- IrRhZn4Si2 in P-6m2, (11-20) surface, 4.0 Å film: PBEsol+DMFT maximum PM-phase persistent d-shell moment 0.040 μB, largest unscreened (instantaneous) d-shell local moment 1.064 μB, quasiparticle mass renormalisation 1.014
- L12 CoPt₃: PBEsol+DMFT maximum PM-phase persistent d-shell moment 1.679 μB, largest unscreened (instantaneous) d-shell local moment 1.952 μB
- cubic BaNbO₃, substitutional titanium impurity at the niobium site (Ti(Nb)), dopant: Ti, 12.5%: PBEsol+DMFT maximum PM-phase persistent d-shell moment 0.197 μB, largest unscreened (instantaneous) d-shell local moment 1.490 μB
- VS₂H in R3m, #160: PBEsol+DMFT maximum PM-phase persistent d-shell moment 0.043 μB, largest unscreened (instantaneous) d-shell local moment 1.727 μB
- intermetallic LuNiAl₂ in Cmcm, #63: PBEsol+DMFT maximum PM-phase persistent d-shell moment 0.000 μB, largest unscreened (instantaneous) d-shell local moment 0.981 μB, quasiparticle mass renormalisation 1.044
- Ni₃AgSn₂Sb (nickel silver tin antimonide) in Cm, #8, (010) surface plane, 6.2 Å thick layer: PBEsol+DMFT maximum PM-phase persistent d-shell moment 0.083 μB, largest unscreened (instantaneous) d-shell local moment 0.970 μB, quasiparticle mass renormalisation 1.281
- Sc2MnNiO6 in P21/c, (010) surface, 5.3 Å film: PBEsol+DMFT (remark: not the ground state) maximum PM-phase persistent d-shell moment 2.892 μB, largest unscreened (instantaneous) d-shell local moment 3.100 μB
- CrAl12 in Im-3, (001) surface, 3.7 Å film: PBEsol+DMFT maximum PM-phase persistent d-shell moment 3.480 μB, largest unscreened (instantaneous) d-shell local moment 3.701 μB
- ZrTiF₆ (zirconium titanium fluoride) in R3̄m, #166: PBEsol+DMFT maximum PM-phase persistent d-shell moment 1.940 μB, largest unscreened (instantaneous) d-shell local moment 2.003 μB
- In2MnTeO8 in Cmmm, (100) surface, 9.9 Å film: PBEsol+DMFT maximum PM-phase persistent d-shell moment 3.001 μB, largest unscreened (instantaneous) d-shell local moment 3.189 μB
- Hf2CoCu in P4/mmm: PBEsol+DMFT maximum PM-phase persistent d-shell moment 0.426 μB, largest unscreened (instantaneous) d-shell local moment 1.489 μB, quasiparticle mass renormalisation 1.331
- L10 CoPt in P4/mmm, #123, substitutional palladium impurity at the platinum site (Pd(Pt)), 1 of 16 replaced: PBEsol+DMFT maximum PM-phase persistent d-shell moment 1.291 μB, largest unscreened (instantaneous) d-shell local moment 1.804 μB
- CsRbMgFeH₆ in P3m1, #156: PBEsol+DMFT maximum PM-phase persistent d-shell moment 0.056 μB, largest unscreened (instantaneous) d-shell local moment 1.245 μB
- L12 Pd3Fe in Pm-3m: PBEsol+DMFT maximum PM-phase persistent d-shell moment 2.990 μB, largest unscreened (instantaneous) d-shell local moment 3.100 μB
- MnBiSe₂I in C2/m, #12, substitutional lead impurity at the bismuth site (Pb(Bi)), 1 of 6 replaced: PBEsol+DMFT (remark: not the ground state) maximum PM-phase persistent d-shell moment 4.816 μB, largest unscreened (instantaneous) d-shell local moment 4.836 μB
- intermetallic CoNi₂Zn in R3̄m, #166, (112̄0) surface plane, 3.8 Å thick layer: PBEsol+DMFT maximum PM-phase persistent d-shell moment 1.533 μB, largest unscreened (instantaneous) d-shell local moment 1.841 μB, quasiparticle mass renormalisation 3.678
- intermetallic MoNi₇ in Fm3̄m, #225, neutral molybdenum vacancy defect (Vac(Mo)), supercell size: 32 atoms: PBEsol+DMFT maximum PM-phase persistent d-shell moment 0.349 μB, largest unscreened (instantaneous) d-shell local moment 1.802 μB
- intermetallic Ti₂MnFe in P4/mmm, #123: PBEsol+DMFT maximum PM-phase persistent d-shell moment 0.407 μB, largest unscreened (instantaneous) d-shell local moment 1.906 μB, quasiparticle mass renormalisation 1.391
- intermetallic HfZrMnFe in F4̄3m, #216: PBEsol+DMFT maximum PM-phase persistent d-shell moment 0.488 μB, largest unscreened (instantaneous) d-shell local moment 1.884 μB
- CrW₅Os₂S₈ (chromium tungsten osmium sulfide) in P1, #1: PBEsol+DMFT maximum PM-phase persistent d-shell moment 0.209 μB, largest unscreened (instantaneous) d-shell local moment 1.879 μB, quasiparticle mass renormalisation 1.044
- L12 CrPt₃ in Pm3̄m, #221, substitutional zirconium impurity at the chromium site (Zr(Cr)), 1 of 8 replaced: PBEsol+DMFT maximum PM-phase persistent d-shell moment 3.759 μB, largest unscreened (instantaneous) d-shell local moment 3.948 μB
- intermetallic TaCo₄Cu in F4̄3m, #216, neutral copper-on-cobalt antisite (Cu(Co)), supercell size: 24 atoms: PBEsol+DMFT maximum PM-phase persistent d-shell moment 0.415 μB, largest unscreened (instantaneous) d-shell local moment 1.490 μB
- hexagonal GdPdAl, (101̄0) surface plane, 18.5 Å thick layer: PBEsol+DMFT maximum PM-phase persistent d-shell moment 0.003 μB, largest unscreened (instantaneous) d-shell local moment 0.767 μB, quasiparticle mass renormalisation 1.002
- Mn₂RuC₆N₆ in P3̄1m, #162, neutral ruthenium-on-manganese antisite (Ru(Mn)), supercell size: 30 atoms: PBEsol+DMFT maximum PM-phase persistent d-shell moment 4.848 μB, largest unscreened (instantaneous) d-shell local moment 4.864 μB